reaction Al(CH3CH(CH2)CH3)2Cl* → Al(CH3CH(CH2)CH3)Cl* + CH3CH(CH2)CH3* on Al-terminated D023-ZrAl3(110) / harmonic transition-state theory on optB88-vdW//rev-vdW-DF2 (remark: the same calculation in rev-vdW-DF2 missed its lab check on barriers; no saddle, as the path falls straight to the products) / log10 of the forward rate constant in s⁻¹ at 200 °C 13.0 / log10 of the forward rate constant in s⁻¹ at 300 °C 13.1 / log10 of the forward rate constant in s⁻¹ at 400 °C 13.0 / log10 of the backward rate constant in site⁻¹ s⁻¹ at 300 °C and unit coverages 9.7 / log10 of the reaction probability per gas-surface collision at 300 °C 0.0
α-beryllium oxide, diffusion of the S_O-V_O complex, path: the lowest for long-range travel within one plane, charge +2 / DFT-PBEsol (remark: a rival form or path lies close; not checked against measurements) / migration volume (positive if pressure raises the barrier) 0.9 Å³ / rate of change of the diffusion barrier with equibiaxial tensile strain in the (001) plane 45 meV/% / lowest (signed) strain coefficient of the migration energy among orientations, under uniaxial tension along [100] -37 meV/% / (∂Em/∂ε)_max over orientations, uniaxial stress along [100], tension positive 109 meV/%
reaction Ni(CH2CHCH2)(Cp)* → Ni(CH2CCH2)(Cp)* + H* on Ni-terminated δ-Ni2Si(100) (axes b < a < c) precovered with 13.4 Si per nm², surface cell area 1.05 nm² / rev-vdW-DF2 (remark: this method missed its lab check on clean surfaces' barriers; the surface itself rearranges; it binds differently on the clean surface) / change in transition-state energy from the clean surface, with both energies relative to the gas 1.95 eV
α-cristobalite SiO2(101) with a single-silanol density of 4.9 nm⁻², band of the rock of CH3 bonded to O (4 modes per cell) at the reacting site after the step O-Hf(OMe)3* + H2O → O-Hf(OH)(OMe)2* + MeOH (earlier: Hf(OMe)4 monomer binds at O-H and loses OMe as MeOH), cell area 1.6 nm² / DFT-PBEsol (remark: not checked against measurements; the product may have lower forms) / IIR per cell (E ⊥ surface) 3.4 km/mol
the reaction HCOOH* → HCOO* + H* on Ir(111) precovered with 1.2 (EtCp) per nm², 1.61 nm² cell / rev-vdW-DF2 (remark: this method missed its lab check on clean surfaces' barriers; the clean surface's cell may differ in width) / change in transition-state energy from the clean surface, with both energies relative to the gas -0.12 eV
Ag at the [1-100](11-22) STGB in hcp Ru (tilt axis [1-100], boundary plane (11-22)), areal solute density 1/0.95 nm⁻² / RPBE (remark: only its sign in r2SCAN was checked against measurements) / Rice-Wang change in cleavage work per impurity atom (negative when embrittling), impurity at its minimum-energy site on either cleaved surface -1.98 eV
a Si dangling bond (backed by two O and one Si) near the interface of SiO2 on Si(001) (model 2), 0.9 Å into the amorphous SiO2 from interface 1, total charge -1, reaction: Si-H → bare Si + H in a nearby bond / DFT-r2SCAN (remark: one path at one site in one model; the bonds that change differ from those named; only H's modes are counted; the same calculation in HSE06 missed its lab check) / vibrational zero-point term in the forward activation barrier for ¹H -0.102 eV / zero-point energy of the transition state minus that of the reactant state, with deuterium -0.072 eV / change in reverse barrier height due to zero-point energy, H case -0.111 eV / ΔE_ZPE,rev (D) -0.078 eV / ZPE correction to the reaction energy (H) 0.009 eV / ZPE correction to the reaction energy (D) 0.006 eV
amorphous oxide with a metal composition of In:Ga:Zn = 2:3:1, O atom (bonded to 1 Ga and 2 Zn; 3.44 Å from the defect) at an O vacancy (charge 0; the missing O was bonded to 1 In and 2 Ga; nearest metals Ga at 1.6 Å, In at 1.7 Å, Ga at 2.8 Å, Ga at 3.2 Å and Ga at 3.6 Å) / HSE06 on r2SCAN geometries (remark: such values missed their lab check; a learned potential made the glass; includes a lasting rearrangement of the glass) / ¹⁷O NMR quadrupolar coupling parameter C_Q 3.98 MHz
the gas-phase abstraction SnCl2 + CH3 → SnCl + CH3Cl / ωB97M-V//ωB97X-D3(BJ) (remark: this method missed its lab check on activation energies) / enthalpic barrier at 298 K from infinitely separated reactants along the doublet reaction path 76.3 kJ/mol
amorphous indium zinc oxide with an atomic In:Zn ratio of 1:5, Zn atom (bonded to 4 O; 2.72 Å from the defect) at interstitial H (charge -1; as a hydroxyl; nearest metals Zn at 2.4 Å, Zn at 2.4 Å, Zn at 2.4 Å, Zn at 2.6 Å and Zn at 2.7 Å) / HSE06 on r2SCAN geometries (remark: such values missed their lab check; a learned potential made the glass; metals trap two of the electrons, and in HSE06 such forms are almost never as stable as charge +1; includes a lasting rearrangement of the glass) / C_Q(⁶⁷Zn) 39.0 MHz
zirconium in place of an tungsten atom in amorphous Ta40W35Si25, averaged over the different sites / DFT-r2SCAN (remark: a learned potential made the glass) / Bader charge on the Zr atom 1.17 e / VB(Zr) 13.6 Å³ / magnetic moment of the zirconium atom, m(Zr) 0 μB / nearest-neighbor distance of Zr 2.54 Å
clean Re(0001), ordered monolayer of the phosphonic acid C10H6F17O3P (R-PO(OH)2 → RPO3H* + ½ H2, R = 1H,1H,2H,2H-perfluorodecyl), 1-molecule cell, 3.81 molecules/nm² / BEEF-vdW on rev-vdW-DF2 geometries (remark: not checked against measurements) / reaction energy per molecule relative to the uncoated surface and gas-phase molecules (negative = favorable) -2.33 eV / bare-substrate work function 5.24 eV
hydroxylated anatase TiO2(001), with 4.7 terminal OH per nm², reaction (O)2Ti(NMe2)2* + H2O → (O)2Ti(NMe2)(OH)* + HNMe2 (co-reactant's ligand exchange; following O-H* + Ti(NMe2)4 → O-Ti(NMe2)3* + HNMe2 and then O-H* + O-Ti(NMe2)3* → (O)2Ti(NMe2)2* + HNMe2; the grafted Ti is bonded to two O of the surface), 1.28 nm² cell / ωB97M-V//r2SCAN+rVV10 (remark: not checked against measurements; the starting fragment isn't quite the equation's) / reaction energy from separated reactants to separated products -0.25 eV / reaction energy ΔE, separated reactants → adsorbed products (before desorption) -1.24 eV / desorption energy of the gas-phase product 0.99 eV
amorphous indium gallium oxide with an atomic In:Ga ratio of 1:1, O atom (bonded to 2 In and 1 Ga; 2.28 Å from the defect) at an O vacancy (charge +2; the missing O was bonded to 4 In; nearest metals In at 2.1 Å, In at 2.2 Å, In at 2.2 Å, In at 2.2 Å and Ga at 3.4 Å) / HSE06 on r2SCAN geometries (remark: such values missed their lab check; a learned potential made the glass) / ¹⁷O NMR quadrupolar coupling parameter C_Q 6.81 MHz
diamond cubic Si in Fd-3m, C on Si's site next to Sb on Si's site, net spin 1 μB at charge 0 and 0 μB at charge -1 / DD-r2SCAN (remark: such values missed their lab check) / vertical defect-to-conduction-band transition energy, initial charge -1 0.24 eV / classical (Franck-Condon) emission energy for radiative hole capture at charge -1 0.90 eV
monoclinic zirconia, vacancy–Si defect pair (V_O–Si_Zr), charge +1, spin 1/2, on the O site with 3 Zr at a mean 2.09 Å, about C1 symmetry, nucleus: Zr with 6 O at 2.04 to 2.35 Å, 3.82 Å from the atom with the most spin / PBEsol on HSE06 geometries (remark: hardly checked against measurements for such a metal; this charge is never the stable one; the orbital term is left out, and may be large; the isotropic part lacks core polarization) / Zr-91 spin-dipolar hyperfine constant A_dip (A∥ = A_iso + 2A_dip) -12.6 MHz
4H-SiC in P63mc, Be on Si's site next to interstitial H, 4H polytype, charge 0, spin 1/2, on the quasi-cubic site of Si, about C1 symmetry, nucleus: Si with 4 C at 1.87 to 1.90 Å, 1.87 Å from the atom with the most spin / DD-PBE0 on HSE06 geometries (remark: the isotropic part lacks core polarization) / ²⁹Si isotropic hyperfine coupling constant 14.5 MHz / b(²⁹Si) (A∥ = a + 2b) -1.00 MHz
amorphous gallium zinc oxide with an atomic Ga:Zn ratio of 2:1, O atom (bonded to 2 Ga at 1.79 to 1.83 Å), pristine, quenched model 3 / HSE06 on r2SCAN geometries (remark: such values missed their lab check; a learned potential made the glass) / ¹⁷O NMR quadrupolar coupling parameter C_Q -5.80 MHz
reaction Co(CH3CH(CH2)CH3)(tmeda)Cl* + H* → Co(tmeda)Cl* + CH3CH(CH3)CH3* on Al/Co-terminated CoAl(110), tmeda: tetramethylethylenediamine / harmonic transition-state theory on RPBE//rev-vdW-DF2 (remark: may include the slab's own magnetism; the program warned about an electronic state; the barrier may be far too high, as the path may not begin at the reactant's lowest pose; the path may not begin at the reactant's pose) / log10 of the backward rate constant in site⁻¹ s⁻¹ at 300 °C and unit coverages -0.2
gaseous SnH(NH2), name: amidohydridotin / binary-encounter-Bethe (BEB) theory on G0W0 levels//ωB97X-D3(BJ) (remark: not checked against measurements) / Maxwellian electron-impact ionization rate coefficient at Te = 2 eV 5.6e-16 m³/s / Maxwellian electron-impact ionization rate coefficient at Te = 3 eV 3.5e-15 m³/s / Maxwellian electron-impact ionization rate coefficient at Te = 5 eV 1.8e-14 m³/s / Maxwellian electron-impact ionization rate coefficient at Te = 10 eV 7.3e-14 m³/s
one Cl atom on free-standing graphene with a six-atom hole (one ring) whose 6 rim atoms each carry one H / HSE06-D3(BJ) on r2SCAN+rVV10 geometries (remark: barely checked against measurements) / deepest-site energy with respect to the adsorbed atom on the undefected layer -0.76 eV
Ta2AlC in P6_3/mmc, Ti at the Al position (Ti_Al) / DFT-r2SCAN (remark: not checked against measurements) / Ti impurity formation energy, referenced to bulk Ti and bulk Al 0.46 eV
an extra Ir atom in amorphous sp²-bonded BN, mean over cells' lowest sites / r2SCAN+rVV10 on r2SCAN geometries (remark: not checked against measurements; the glass is a bond-switching model; the guest binds to a flaw of the glass in some cells; an electronic state is unsure) / ε(+2/+1) − Ev 0.10 eV
IrCl(CO) on the Al/Ir-terminated (110) surface of IrAl at an initial I coverage of 4.9 atoms nm⁻², surface cell area 1.02 nm² / rev-vdW-DF2 (remark: this method missed its lab check on clean surfaces) / formation energy with Ir(s), CH4(g), H2O(g), HCl(g) and H2(g) as reference species 1.15 eV / E_ads − E_ads(clean surface), positive if weaker 0.44 eV
bare (010) β-Ga2O3, surface Ga atom (bonded to 3 O, and to O of the adsorbate; level with the adsorbate-free surface's top heavy atom) beside reacted AlMe2(OiPr) (split into C4H10AlO (on Ga and O) and CH3 (on Ga)), 0.73 nm⁻² coverage / r2SCAN ΔSCF on r2SCAN+rVV10 geometries (remark: its lab check passed, but had no case like this; the surface is metastable, as it has a lower form; other products may be lower) / Ga 2p3/2 BE shift from the substrate signal 0.39 eV / initial-state contribution to the substrate-referenced gallium 2p3/2 binding-energy shift 0.38 eV / final-state component of the Ga 2p3/2 CLS (referenced to the substrate line) 0.01 eV
gas-phase dissociative ionization e⁻ + TiH(iPr)3 → TiH(iPr)2⁺ + iPr + 2 e⁻ / r2SCAN-D4//ωB97X-D3(BJ) (remark: not checked against measurements) / thermochemical onset at 0 K 7.70 eV
amorphous Al2O3 on amorphous SiO2, O vacancy with added 2 H (charge +4; 1.4 Å into the amorphous Al2O3 from the interface; nearest its centre are O at 1.8 Å, H at 2.2 Å and O at 2.2 Å) in a stack / PBEsol on HSE06 geometries (remark: atoms' shifts narrowly missed their lab check; one small model of the interface; includes a wider rearrangement of the stack; an unsure alignment; the passivant doesn't stay bonded at the defect) / defect-induced initial-state O 1s CLS of a single atom at 5.8 Å from the centre of the defect 2.18 eV / defect-induced initial-state Al 2p CLS of a single atom at 6.4 Å from the centre of the defect 1.21 eV
Rh atom inserted into amorphous Na2Si2O5, ground-state site in each structural model, averaged over models / PBEsol on r2SCAN geometries (remark: not checked against measurements; a learned potential made the glass) / ε(+1/-1) − Ev 2.51 eV
single nickel adatom at an A-type step, with its square microfacet, on Pd(111) / transition-state theory on r2SCAN+rVV10 with PBEsol's prefactor (remark: this method missed its lab check on barriers; the slab's magnetism may be an artefact) / k_edge per path for hopping along the step foot (T = 25 °C) 20000 s⁻¹ / k_edge per path for hopping along the step foot (T = 100 °C) 1e+06 s⁻¹ / k_edge per path for hopping along the step foot (T = 250 °C) 8.4e+07 s⁻¹ / k_edge per path for hopping along the step foot (T = 400 °C) 9.8e+08 s⁻¹
W(110)-(2×1)-O with O in threefold hollows at half-monolayer coverage, band of the rock of CH3 bonded to Si (mixed with the antisymmetric Si-C stretch of CH3 bonded to Si; the 3rd highest in wavenumber of 3 such; 3 modes per cell) at the reacting site after the step SiMe3(NMe2) → SiMe3* + NMe2*, cell area 1.1 nm² / r2SCAN+rVV10 (remark: not checked against measurements; the product may have lower forms) / IIR per cell (E ⊥ surface) 0.1 km/mol
Si2N2O in non-crystalline form, reaction Si-N + H2S → Si-SH + H-N of one molecule with one Si-N bond, one representative bond, length 1.73 Å, reacting Si center with 1 O and 3 N neighbors, departing N with 3 Si at 108° and 111° relative to the bond / r2SCAN+rVV10 (remark: a learned potential made the glass; the attacked bond doesn't fully break) / calculated HOMO–LUMO gap of the transition-state cell at Γ 3.19 eV / calculated zone-center band gap of the reacted supercell 3.19 eV
GaN(10-10) (clean surface), surface N atom (bonded to 3 Ga, and to O of the adsorbate; 0.1 Å below the adsorbate-free surface's top heavy atom) beside reacted RuO4 (split into O3Ru (on Ga and N) and O (on Ga)), 1.01 nm⁻² coverage / r2SCAN ΔSCF on r2SCAN+rVV10 geometries (remark: its lab check passed, but had no case like this; other products may be lower; less sure, as electrons probably drifted into a level that the hole pulls down) / N 1s core ionization energy (relative to the vacuum level of the surface with no adsorbate, calibrated using one experimental peak) 403.58 eV / N 1s BE shift from the substrate signal 1.80 eV / final-state component of the N 1s CLS (referenced to the substrate line) 0.06 eV